Computed values

We ran r2SCAN+rVV10 with HSE06 band edges on Pb on Mo's site in 2H-MoSe2 [P63/mmc] (remark: a further charge may be stable) and found that its lowest stable net charge is -2 e.

We ran dielectric-dependent r2SCAN hybrid on r2SCAN geometries on Ni_Ga at the Ga core of the 90° Shockley partial dislocation in gallium monophosphide [F$\bar{4}$3m] (Burgers vector 1/6⟨112⟩, line along ⟨110⟩, glide plane (111), core structure: glide set, with the double-period reconstruction, one defect per 15.4 Å of line) (remark: the same calculation in r2SCAN missed its lab check in Si) and found that its dislocation binding energy with the Fermi level at the middle of the band gap, positive if attractive, defect charge -1 in the bulk and 0 at the dislocation core is 0.47 eV.

When Mg substituting for Ru at the RuAl(110)/Ti-terminated TiN(111) coincidence interface (minimum-energy site, areal solute density 1/1.64 nm⁻², commensurate 13:21 surface cells, θ = 11.3°, ε(TiN) = 1.7%, -1.2%) is calculated with DFT (r2SCAN) (remark: an idealized interface, with no sites tried inside the TiN), the distance from the Mg solute to the nearest Al atom is 2.69 Å, the distance from the Mg solute to the nearest Ru atom is 2.84 Å, the Bader partial charge of the Mg impurity atom is 1.57 e and the Voronoi cell volume of the Mg solute is 14.8 Å³.

We ran DFT (r2SCAN) on Zr migration by the vacancy mechanism in Ti3SiC2 [P63/mmc] (on Si's site, paired with a vacancy of Si) (remark: this method missed its lab check) and found that its Q at fixed vacancy concentration is 1.15 eV.

We ran ωB97M-V/SMD//B3LYP-D4 on the oxidative attack of aqueous H$_{2}$O$_{2}$, accompanied by the F⁻ ion, on the Ge–Si bond of the SiGe model cluster GeH$_{2}$(OH)-SiH$_{3}$ (3 additional explicit waters, 1 M preassociated etchant, alternative (not the lowest) path, multistep oxidation) (remark: this method missed its lab check; rough, as a constrained structure stands in for a saddle; ωB97M-V's barriers for Ge and SiGe are far above those from measured etch rates) and found that its maximum Gibbs energy rise from the reactants or any minimum to a later transition state at 25 °C is 91.0 kJ mol⁻¹.

We ran HSE06 ΔSCF on a Zn atom (bonded to 4 O at 1.86 to 2.02 Å; 2.0 Å from the defect's centre; 1.9 Å into the amorphous In3GaZn2O8 from the interface) at N on O's site with added H (charge +5; spin moment 1 μB; 1.8 Å into the amorphous In3GaZn2O8 from the interface) in a stack of a-HfO$_{2}$-coated a-In$_{3}$GaZn$_{2}$O$_{8}$ (remark: atoms' shifts narrowly missed their lab check; one small model of the interface; the mean of any spin-split line; includes a wider rearrangement of the stack; atoms move off their sites) and found that its Zn 2p core-level shift relative to the same atom in the defect-free structure is 1.24 eV.

We ran RPBE//rev-vdW-DF2 on NH$_{2}$NH on Ru(10$\bar{1}$5) with 1.2 chd nm⁻² preadsorbed (1.69 nm² cell, chd: 1,3-cyclohexadiene) (remark: the same calculation in rev-vdW-DF2 missed its lab check on clean surfaces) and found that its ΔE$_{f}$ [NH$_{3}$(g)/H$_{2}$(g) reference] is 1.11 eV.

We ran DD-PBE0 on r2SCAN geometries on Rh_i in amorphous SrTiO$_{3}$ (q = 0, average of the lowest-energy sites of the cells) (remark: not checked against measurements; a learned potential made the glass) and found that its solution energy relative to an isolated Rh atom is -2.08 eV.

We ran PBEsol on HSE06 geometries on Cr substituting for Zr in baddeleyite (zirconium oxide) (charge -1, spin 3/2, about C1 symmetry, nucleus: Zr with 7 O at 2.05 to 2.27 Å, 3.12 Å from the atom with the most spin) (remark: hardly checked against measurements for such a metal; the isotropic part is numerically unsure by about 3 MHz; the isotropic part lacks core polarization) and found that its ⁹¹Zr isotropic hyperfine coupling constant is -4.84 MHz.

We ran HSE06 on r2SCAN geometries on an O atom (bonded to 1 Ga and 2 Zn; 3.78 Å from the defect) at an O vacancy with one H 2.5 Å away (charge -1; as H on metal; the missing O was bonded to 1 Ga and 3 Zn; the metals nearest to the vacant site are Ga at 1.6 Å, Zn at 1.6 Å, Zn at 1.7 Å, Zn at 2.5 Å and Ga at 3.2 Å) in amorphous Ga-Zn oxide (Ga:Zn = 1:5) (remark: such values missed their lab check; a learned potential made the glass; metals trap two of the electrons, and in HSE06 such forms are almost never as stable as charge +1) and found that its ¹⁷O C_Q is 5.51 MHz.

We ran r2SCAN on r2SCAN+rVV10 geometries on an O atom (bonded to N, and to Al of the surface) of intact adsorbed N2O on bare, unpassivated (10$\bar{1}$0) AlN (surface concentration Γ = 1.08 nm⁻²) and found that its atoms-in-molecules (AIM) charge on O in the ground state is -0.91 e, its Q$_{Bader}$ of O (final state, incl. core-hole charge) is -0.52 e and its Bader electrons gained by the adsorbate upon core-hole creation (overestimates the charge transfer) is 0.33.

We ran DFT (r2SCAN) on germanium(II) telluride [R3m] (polar rhombohedral structure, in biaxial tension in (10-10), equal strains in the plane, free along its normal) and found that its Ge-Te bond length (most elongated bond) under a biaxial strain of 0% is 3.297 Å, its Ge-Te bond length (most elongated bond) under a biaxial strain of 0.8% is 3.331 Å, its Ge-Te bond length (most elongated bond) under a biaxial strain of 2% is 3.379 Å and its Ge-Te bond length (most elongated bond) under a biaxial strain of 4% is 3.459 Å.

When an O atom (bonded to 3 In; 2.83 Å from the defect) at an O vacancy (charge 0; the missing O was bonded to 2 In and 1 Ga; nearest metals In at 1.3 Å, In at 1.9 Å, Ga at 2.6 Å, Zn at 3.1 Å and In at 3.9 Å) in amorphous In-Ga-Zn oxide (In:Ga:Zn = 4:1:1) is calculated with HSE06 on r2SCAN geometries (remark: such values missed their lab check; a learned potential made the glass), the ¹⁷O C_Q is 5.14 MHz.

When an In atom (bonded to 5 O; to 6 O without the defect; 2.40 Å from the defect) at an O vacancy (charge +2; the missing O was bonded to 2 In, 1 Ga and 1 Zn; nearest metals Zn at 2.3 Å, Ga at 2.3 Å, In at 2.4 Å, In at 2.4 Å and Zn at 3.7 Å) in InGaZnO$_{4}$ (amorphous, quench rate = 3 K/ps) is calculated with LAK on r2SCAN geometries (remark: such values missed their lab check, which had only other elements; a learned potential made the glass), the ¹¹⁵In NQCC (C_Q) is -168 MHz.

When solid Dy(C5Me5)2(allyl) (molecular crystal, space group I-4, 4 formula units per primitive cell) is calculated with rev-vdW-DF2, the average length of the Dy–C bonds is 2.640 Å, the intermolecular d$_{min}$(C···H) is 2.58 Å, the closest intermolecular C···C contact is 3.31 Å and the closest intermolecular H···H contact is 2.34 Å.

When a surface Si atom (bonded to 4 Ni and Si, and to Cl of the adsorbate; level with the adsorbate-free surface's top heavy atom) beside intact adsorbed GeCl4 on clean NiSi(010) surface (indexed in Pnma with b as the shortest axis) (surface concentration Γ = 0.89 nm⁻²) is calculated with PBEsol ΔSCF on r2SCAN+rVV10 geometries (remark: its lab check passed, but had no case like this; the thin slab distorts; the surface is metastable, as it has a lower form; partly dissociated, with a bond stretched by over 18%; at best metastable, as a reacted form is lower), the binding energy of the Si 2p3/2 photoemission line (zero at the Fermi level, calibrated using one measured line) is 100.14 eV and the ΔBE(Si 2p3/2) vs. the substrate peak is 0.37 eV.

We ran transition-state theory on RPBE//r2SCAN+rVV10 on the reaction H2O(g) → OH* + H* (dissociative adsorption) at the two atoms of one dimer (bare Ge and bare Ge) on otherwise Cl-covered Ge(001) with a (2×1) reconstruction (2.56 nm² supercell) (remark: r2SCAN+rVV10 missed its lab check on barriers) and found that its log10 of the reaction rate per free site in s⁻¹ from the gas at 1 Torr and 300 °C is -2.9, its log10 of the reaction rate per free site in s⁻¹ from the gas at 1 Torr and 400 °C is -2.1, its log10 of the reaction rate per free site in s⁻¹ from the gas at 1 Torr and 500 °C is -1.6, its log10 of the surface reaction rate constant in s⁻¹, starting from the adsorbed state, at 300 °C is 2.7, its log10 of the surface reaction rate constant in s⁻¹, starting from the adsorbed state, at 400 °C is 4.2 and its log10 of the surface reaction rate constant in s⁻¹, starting from the adsorbed state, at 500 °C is 5.3.

We ran r2SCAN+rVV10 on a 5-atom Sn nanocluster on β-Si$_{3}$N$_{4}$(10$\bar{1}$0) whose surface holds 4.5 NH$_{2}$ and 4.5 NH per nm² (lowest-energy flat-lying configuration) and found that its min. d(Sn–Sn), intracluster is 2.78 Å, its closest contact with a surface N atom is 2.41 Å, its net Bader charge of the cluster is -0.02 e, its m$_{s}$ of the cluster (Hirshfeld, net) is 0.1 μ_B and its cluster–substrate binding energy excluding the relaxation of the detached cluster (positive = bound) is 1.55 eV.

When the sublimation MoSF4(s) → MoSF4(g) (chain structure, space group Pca21, 24 formula units per primitive cell) is calculated with r2SCAN+rVV10//rev-vdW-DF2 (remark: the same calculation in rev-vdW-DF2 missed its lab check on differences between like compounds; the volume may be wrong, to judge by measurements), the static sublimation energy without vibrational contributions is 80.4 kJ mol⁻¹ and the enthalpy of sublimation at 298 K, estimated as the static sublimation energy minus 2RT is 75.4 kJ mol⁻¹.

We ran r2SCAN+rVV10 on Bi substituting for Sb in GaAlSb$_{2}$ (gallium aluminum antimonide) [P$\bar{4}$m2] (alloy with an ordered atomic arrangement) and found that its net atomic charge of Bi from Bader analysis, defect charge state 0 is -0.99 e.

When a 5-atom Zn nanocluster on a bare rutile TiO$_{2}$(110) support (unreacted adsorbed state) is calculated with DFT-PBEsol (remark: the same calculation in r2SCAN+rVV10 missed its lab check; depends on the slab's thickness; the flat form isn't level), the heaped or upright minus flat-lying energy difference is -0.06 eV.

When the reaction Al(N(CH3)2)2(CH3)* → Al(N(CH3)2)(CH3)* + N(CH3)2* on Al-terminated Al3Ti(110) precovered with 8.6 C per nm² (supercell area of 1.4 nm²) is calculated with rev-vdW-DF2 (remark: this method puts whole depositions too far uphill; the surface itself rearranges; the layer rearranges into a lower form than its reference; the layer has a lower arrangement that the search missed; may include a further rebuilding of the surface), the reaction energy relative to isolated adsorbed species, without coadsorbate interactions is -0.22 eV.

When W(NtBu)2(NMe2)2 adsorbed on bare Al(111) (not dissociated, surface concentration 0.69E14 cm-2) is calculated with r2SCAN+rVV10 (remark: this method missed its lab check), the adsorption energy (negative if bound) is -1.47 eV.

When the gas-phase ligand exchange Pt(acac)2 + SiH(CH3)3 → PtH(acac) + Si(CH3)3(OC(CH3)(CHC(CH3)(O))) (acac: acetylacetonate) is calculated with PBE0-D3(BJ)//ωB97X-D3(BJ) (remark: not checked against measurements), the relative enthalpy ΔH of the singlet TS in step 1 of 2 at 298 K (separated reactants as zero) is 99.2 kJ mol⁻¹.